La2CoSi in R3m, (11-20) surface, 4.0 Å film by r2SCAN -> near-Fermi-level density of states (DOS, window half-width ≈ 0.2 eV) 0.823 states/eV per atom
ordered MgSe₀.₂₅Te₀.₇₅ in R3m, (112̄0) face, 11.2-Å-thick slab by HSE06 -> electron affinity χ 3.1 eV